DFT results

Fe5Co4Ni in P4/m, (110) surface, 8.8 Å film
functional: r²SCAN
workfunction: 4.15 eV

Ba2YMoO6 in Fm-3m, (110) slab, 11.8 Å film
functional: PBEsol
workfunction: 3.00 eV

AuCu2SiS4 in I-42m, (100) slab, 10.7 Å film
functional: PBEsol
workfunction: 6.06 eV

LaHfAs2 in R-3m, (11-20) surface, 10.0 Å film
functional: PBEsol
workfunction: 3.46 eV

Sr7Ca3 in P-1, (001) slab, 10.2 Å film
functional: HSE12s
workfunction: 2.72 eV

MnNiN2 in I-42d, (110) slab, 9.0 Å film
functional: rev-vdW-DF2
workfunction: 5.28 eV

V3Mo in Cmcm, (110) slab, 4.9 Å film
functional: rev-vdW-DF2
workfunction: 3.90 eV

PtPd3 in P-6m2, (11-20) slab, 6.8 Å film
functional: HSEsol
workfunction: 4.97 eV

Ta3WC3 in R3m, (11-20) slab, 7.7 Å film
functional: r²SCAN+SOC
workfunction: 4.06 eV

Pt3Cu2 in P4/m, (110) surface, 8.6 Å film
functional: r²SCAN
workfunction: 4.92 eV

KBiTe2 in R-3m, (10-10) slab, 6.5 Å film
functional: LDA
remark: doubtful: the k-mesh, or the interpolation on it, may be too coarse
workfunction: 3.67 eV

Au8Zn2Sn in C2/m, (100) slab, 14.1 Å film
functional: r²SCAN
workfunction: 4.89 eV